DFT results

(010)-oriented PbTe surface in #194, slab thickness = 3.9 Å
functional: r2SCAN
average distance from each atom to its closest neighbor: 3.157 angstrom
slab thickness between the outermost nuclei: 1.868 angstrom
minimum atomic pair distance r_min: 3.157 angstrom

Zn3O2S in Imm2, (100) surface, 5.2 Å film
functional: PBE
average distance from each atom to its closest neighbor: 1.984 angstrom
slab thickness between the outermost nuclei: 4.144 angstrom
minimum atomic pair distance r_min: 1.878 angstrom

Hf2ZrSe3Te3 in #8, freestanding sheet, 1L nanosheet
functional: PBE+D3(BJ)
average distance from each atom to its closest neighbor: 2.738 angstrom
thickness t measured between outermost atomic centres: 3.726 angstrom
lattice constant a: 3.816 angstrom
lattice parameter b: 19.88 angstrom

(100)-oriented Al2CO surface in #46, slab thickness = 7.9 Å
functional: PBE
average distance from each atom to its closest neighbor: 1.884 angstrom
slab thickness between the outermost nuclei: 6.821 angstrom
minimum atomic pair distance r_min: 1.807 angstrom

(001)-oriented fcc Co surface, slab thickness = 19.0 Å
functional: PBEsol
average distance from each atom to its closest neighbor: 2.441 angstrom
slab thickness between the outermost nuclei: 17.31 angstrom
minimum atomic pair distance r_min: 2.415 angstrom

(111)-oriented L12 TiPt3 surface, slab thickness = 9.0 Å
functional: r2SCAN
average distance from each atom to its closest neighbor: 2.627 angstrom
slab thickness between the outermost nuclei: 6.811 angstrom
minimum atomic pair distance r_min: 2.586 angstrom

(010)-oriented ZrGeSi surface in #43, slab thickness = 4.6 Å
functional: PBE
average distance from each atom to its closest neighbor: 2.563 angstrom
slab thickness between the outermost nuclei: 2.652 angstrom
minimum atomic pair distance r_min: 2.524 angstrom

(100)-oriented Re2RuPtSi2 surface in #31, slab thickness = 5.9 Å
functional: PBEsol
average distance from each atom to its closest neighbor: 2.407 angstrom
slab thickness between the outermost nuclei: 4.538 angstrom
minimum atomic pair distance r_min: 2.279 angstrom

(10-10)-oriented In6PN5 surface in #157, slab thickness = 10.9 Å
functional: PBEsol
average distance from each atom to its closest neighbor: 2.148 angstrom
slab thickness between the outermost nuclei: 9.296 angstrom
minimum atomic pair distance r_min: 2.051 angstrom

(10-10)-oriented Zr2InC MAX phase surface in #194, slab thickness = 14.4 Å
functional: PBEsol
average distance from each atom to its closest neighbor: 2.464 angstrom
slab thickness between the outermost nuclei: 13.16 angstrom
minimum atomic pair distance r_min: 2.179 angstrom

(11-20)-oriented layered hexagonal AlN surface, slab thickness = 13.2 Å
functional: PBEsol
average distance from each atom to its closest neighbor: 1.894 angstrom
slab thickness between the outermost nuclei: 11.64 angstrom
minimum atomic pair distance r_min: 1.872 angstrom

InNbP2Br2 in #6, freestanding sheet, 2L
functional: PBE+D3(BJ)
average distance from each atom to its closest neighbor: 2.532 angstrom
thickness t measured between outermost atomic centres: 9.309 angstrom
average interlayer spacing: 6.055 angstrom

(111)-oriented L12 Fe3Ni surface, slab thickness = 8.0 Å
functional: PBEsol
average distance from each atom to its closest neighbor: 2.474 angstrom
slab thickness between the outermost nuclei: 6.194 angstrom
minimum atomic pair distance r_min: 2.465 angstrom

Nb5S8 in #12, freestanding sheet, 2L
functional: PBE+D3(BJ)
average distance from each atom to its closest neighbor: 2.453 angstrom
thickness t measured between outermost atomic centres: 21.76 angstrom
average interlayer spacing: 12.20 angstrom

SrGa2Al2 in Imm2, (010) surface, 8.9 Å film
functional: PBEsol
average distance from each atom to its closest neighbor: 2.750 angstrom
slab thickness between the outermost nuclei: 6.880 angstrom
minimum atomic pair distance r_min: 2.557 angstrom

wurtzite AlAs in P63mc, (11-20) surface, 10.1 Å film
functional: PBE
average distance from each atom to its closest neighbor: 2.456 angstrom
slab thickness between the outermost nuclei: 8.493 angstrom
minimum atomic pair distance r_min: 2.421 angstrom

(11-20)-oriented wurtzite InAs surface, slab thickness = 8.7 Å
functional: PBE
average distance from each atom to its closest neighbor: 2.645 angstrom
slab thickness between the outermost nuclei: 7.031 angstrom
minimum atomic pair distance r_min: 2.628 angstrom

(001)-oriented Co2C surface in #58, slab thickness = 7.1 Å
functional: LDA
average distance from each atom to its closest neighbor: 1.832 angstrom
slab thickness between the outermost nuclei: 5.676 angstrom
minimum atomic pair distance r_min: 1.788 angstrom

(001)-oriented fcc Pt surface, slab thickness = 5.9 Å
functional: r2SCAN
average distance from each atom to its closest neighbor: 2.742 angstrom
slab thickness between the outermost nuclei: 3.816 angstrom
minimum atomic pair distance r_min: 2.742 angstrom

(11-20)-oriented In2NP surface in #156, slab thickness = 9.7 Å
functional: PBE
average distance from each atom to its closest neighbor: 2.247 angstrom
slab thickness between the outermost nuclei: 8.817 angstrom
minimum atomic pair distance r_min: 2.080 angstrom

ordered MoSe0.25S1.25Te0.5, freestanding sheet
functional: r2SCAN
average distance from each atom to its closest neighbor: 2.463 angstrom
thickness t measured between outermost atomic centres: 3.916 angstrom
lattice constant a: 3.292 angstrom
lattice parameter b: 11.33 angstrom
S–neighbour distance averaged over the 3 closest atoms: 2.412 angstrom
Se–neighbour distance averaged over the 3 closest atoms: 2.524 angstrom

(110)-oriented zinc-blende TlBi surface, slab thickness = 9.7 Å
functional: r2SCAN
remark: doubtful: the cells may differ in a second way, such as a distortion that only some of them made, so their differences needn't come from the stated change
average distance from each atom to its closest neighbor: 2.971 angstrom

PdNiSi2 in Pmc21, (010) surface, 17.5 Å film
functional: PBEsol
average distance from each atom to its closest neighbor: 2.325 angstrom
slab thickness between the outermost nuclei: 16.32 angstrom
minimum atomic pair distance r_min: 2.287 angstrom

(0001)-oriented Ni2In3 surface in #164, slab thickness = 16.1 Å
functional: PBE
average distance from each atom to its closest neighbor: 2.669 angstrom
slab thickness between the outermost nuclei: 14.56 angstrom
minimum atomic pair distance r_min: 2.645 angstrom